Simulation summary

With DFT-r2SCAN, we obtain for Rb2Pt3PuO12 in R-3m a Pt–O nearest-neighbor distance of 1.95 Å, a Pu–O nearest-neighbor distance of 1.99 Å and a Rb–O nearest-neighbor distance of 3.00 Å.

With r2SCAN+U, we obtain for FeWO4 in Cmmm a W–O nearest-neighbor distance of 1.90 Å and a Fe–O nearest-neighbor distance of 2.00 Å.

With DFT-r2SCAN, we obtain for Sc₃NbCo₈ in #160 a minimum Co–Co interatomic distance of 2.40 Å, a Nb–Co nearest-neighbor distance of 2.81 Å and a Sc–Co nearest-neighbor distance of 2.81 Å.

With r2SCAN+rVV10, we obtain for Ag₃Te₂S in #63 an Ag–S nearest-neighbor distance of 2.50 Å and a minimum Te–Te interatomic distance of 2.71 Å.

Calculations on Au₂In₂SeS₃ in #5 with r2SCAN+rVV10 yield an Au–S nearest-neighbor distance of 2.32 Å, an In–S nearest-neighbor distance of 2.48 Å and an In–Se nearest-neighbor distance of 2.57 Å.

With DFT-r2SCAN, we obtain for LaPd₂Cu in #62 a Pd–Cu nearest-neighbor distance of 2.57 Å and a La–Cu nearest-neighbor distance of 2.90 Å.

With r2SCAN+rVV10, we obtain for CrSe2 in R3m a Cr–Se nearest-neighbor distance of 2.47 Å.

With DFT-r2SCAN, we obtain for Ca₂CeZrAs₄ in #10 a Zr–As nearest-neighbor distance of 2.77 Å, a Ce–As nearest-neighbor distance of 2.88 Å and a Ca–As nearest-neighbor distance of 2.95 Å.

Calculations on Sr₃Au₂Zn₄ in #12 with DFT-r2SCAN yield a minimum Zn–Zn interatomic distance of 2.57 Å, an Au–Zn nearest-neighbor distance of 2.62 Å and a Sr–Au nearest-neighbor distance of 3.33 Å.

With r2SCAN+U, we obtain for PbInMoF6 in P-31c a Mo–F nearest-neighbor distance of 2.07 Å, a Pb–F nearest-neighbor distance of 2.49 Å and an In–F nearest-neighbor distance of 2.69 Å.

Calculations on Zr3NiPtCuAl3 in P-6 with DFT-r2SCAN yield a Ni–Al nearest-neighbor distance of 2.52 Å, a Cu–Al nearest-neighbor distance of 2.58 Å, a Pt–Al nearest-neighbor distance of 2.60 Å and a Zr–Ni nearest-neighbor distance of 2.72 Å.

Calculations on LaY₂Ga₄ in #71 with DFT-r2SCAN yield a minimum Ga–Ga interatomic distance of 2.51 Å, an Y–Ga nearest-neighbor distance of 3.05 Å and a La–Ga nearest-neighbor distance of 3.28 Å.

Calculations on C13H13N3O2 in P21 with r2SCAN+rVV10 yield a H–N nearest-neighbor distance of 1.02 Å, a C–H nearest-neighbor distance of 1.08 Å, a C–O nearest-neighbor distance of 1.26 Å, a C–N nearest-neighbor distance of 1.32 Å and a minimum C–C interatomic distance of 1.39 Å.

Calculations on Cs₂LaNdSe₄ in #10 with r2SCAN+rVV10 yield a Nd–Se nearest-neighbor distance of 2.98 Å, a La–Se nearest-neighbor distance of 3.02 Å and a Cs–Se nearest-neighbor distance of 3.59 Å.

With DFT-r2SCAN, we obtain for YAl₈ in #62 a minimum Al–Al interatomic distance of 2.58 Å and an Y–Al nearest-neighbor distance of 2.98 Å.

Calculations on Fr₄CdBi₂ in #166 with r2SCAN+rVV10 yield a Cd–Bi nearest-neighbor distance of 2.73 Å, a Fr–Bi nearest-neighbor distance of 3.89 Å and a Fr–Cd nearest-neighbor distance of 4.07 Å.